Computed values

[r2SCAN meta-GGA] LaCuO3 (R-3c), point defect Ni_Cu, 1 in 8: density of states within about 0.4 eV of the Fermi level = 0.231 states/eV per atom
[WC] TiNbMoS6, ultrathin sheet (remark: doubtful: the average over energy may be far from the value at the Fermi level itself, and can even change the other way): density of states within about 0.4 eV of the Fermi level = 0.637 states/eV per atom
[HSE06 hybrid DFT] LaZnAsN (P63mc), neutral point defect N_As, 32-atom cell: density of states within about 0.4 eV of the Fermi level = 0.560 states/eV per atom
[HSE06 hybrid DFT] InAl5N4P2 (Cm), point defect Ge_Al (site 3 of 5), 1 in 15: density of states within about 0.4 eV of the Fermi level = 0.037 states/eV per atom
[r2SCAN+SOC] Y2BiO2 (I4/mmm): density of states within about 0.4 eV of the Fermi level = 0.133 states/eV per atom
[HSE03] MgSc6Ir5 (C2/m), point defect Pt_Ir (site 1 of 3), 1 in 10: density of states within about 0.4 eV of the Fermi level = 0.267 states/eV per atom
[HSE12s] TaMo2 (I4/mmm), Mn substituting for Mo, 1 in 18: density of states within about 0.4 eV of the Fermi level = 0.367 states/eV per atom
[revTPSS] ZrWO4 (I41/amd), Ta substituting for Zr, 1 in 4: density of states within about 0.4 eV of the Fermi level = 0.799 states/eV per atom
[r2SCAN meta-GGA] Y4BiAs2Se (P2/m), neutral point defect V_Y (next to 3 As, 2 Bi and 1 Se), 32-atom cell: density of states within about 0.4 eV of the Fermi level = 0.178 states/eV per atom
[r2SCAN meta-GGA] Mg2HfPb (P4/mmm): density of states within about 0.4 eV of the Fermi level = 0.451 states/eV per atom
[r2SCAN+SOC] TiNbGaC (P-6m2), point defect Hf_Nb, 1 in 8: density of states within about 0.4 eV of the Fermi level = 0.309 states/eV per atom
[r2SCAN meta-GGA] HfZr12Al3 (P4/mmm), neutral point defect Hf_Al (site 1 of 2), 32-atom cell: density of states within about 0.4 eV of the Fermi level = 1.048 states/eV per atom
[r2SCAN+rVV10] Mg3YNi8 (R3m): density of states within about 0.4 eV of the Fermi level = 0.867 states/eV per atom
[HSE06 hybrid DFT] LaYPt2 (Amm2), point defect Ca_La, 1 in 6: density of states within about 0.4 eV of the Fermi level = 0.537 states/eV per atom
[DFT-LDA] Ta3NiS6 (P6322), neutral point defect V_Ta (site 1 of 2), 40-atom cell: density of states within about 0.4 eV of the Fermi level = 0.515 states/eV per atom, spin polarisation near the Fermi level = -2.69 %, net spin moment of the cell = 2.141 μB, largest spin moment on one atom = 0.598 μB
[DFT (PBEsol)] Hf2Ta2NbC5 (I4/mmm): density of states within about 0.4 eV of the Fermi level = 0.289 states/eV per atom
[HSE06 hybrid DFT] Al2NP (P-4m2), neutral point defect Cu_i, 32-atom cell: density of states within about 0.4 eV of the Fermi level = 0.063 states/eV per atom
[optB88-vdW] Sc3Zn4Si2 (P31m), point defect Ge_Si, 1 in 6: density of states within about 0.4 eV of the Fermi level = 0.394 states/eV per atom
[DFT-LDA] Ti3Te (Pm-3n): density of states within about 0.4 eV of the Fermi level = 1.395 states/eV per atom
[r2SCAN meta-GGA] Nb (Im-3m), Ba substituting for Nb, 6.25% Ba: density of states within about 0.4 eV of the Fermi level = 1.254 states/eV per atom
[BEEF-vdW] Hf2Zr2S7Te (Pm), point defect Cl_S (site 3 of 7), 1 in 14: density of states within about 0.4 eV of the Fermi level = 0.289 states/eV per atom
[AM05] Ti3B2 (P4/mbm), neutral point defect C_i, 30-atom cell: density of states within about 0.4 eV of the Fermi level = 0.872 states/eV per atom
[DFT (PBEsol)] UCuPO (P4/nmm), point defect Mn_Cu, 1 in 8: density of states within about 0.4 eV of the Fermi level = 1.280 states/eV per atom, spin polarisation near the Fermi level = 68.14 %, net spin moment of the cell = 16.67 μB, largest spin moment on one atom = 1.488 μB
[DFT (PBEsol)] Hf2CrN3 (Immm), neutral point defect B_i, 30-atom cell: density of states within about 0.4 eV of the Fermi level = 0.332 states/eV per atom, spin polarisation near the Fermi level = -13.70 %, net spin moment of the cell = 8.073 μB, largest spin moment on one atom = 2.240 μB
[r2SCAN meta-GGA] CaPd2NiGa4 (R-3m): density of states within about 0.4 eV of the Fermi level = 0.371 states/eV per atom
[DFT (PBEsol)] A15 Mo3Si (Pm-3n), point defect Pd_Si, 12.5% Pd: density of states within about 0.4 eV of the Fermi level = 0.482 states/eV per atom
[OFR2] Cr3MoB4 (Cm): density of states within about 0.4 eV of the Fermi level = 0.626 states/eV per atom
[DFT (PBEsol)] YRh2NiB (P2/m), point defect Cu_Ni, 1 in 6: density of states within about 0.4 eV of the Fermi level = 0.287 states/eV per atom
[DFT (PBEsol)] La5In2As (I4/mcm): density of states within about 0.4 eV of the Fermi level = 0.970 states/eV per atom
[r2SCAN+D3(BJ)-ATM] V6MoAl (Pm-3): density of states within about 0.4 eV of the Fermi level = 0.983 states/eV per atom
[r2SCAN meta-GGA] CoAl11 (P-3m1), point defect Ni_Co, 1 in 4: density of states within about 0.4 eV of the Fermi level = 0.402 states/eV per atom, spin polarisation near the Fermi level = -6.03 %
[TASK] Co3Cu4Al (P3m1), point defect Pt_Co (site 2 of 3), 16.7% Pt: density of states within about 0.4 eV of the Fermi level = 0.546 states/eV per atom, spin polarisation near the Fermi level = -52.14 %, net spin moment of the cell = 9.613 μB, largest spin moment on one atom = 2.048 μB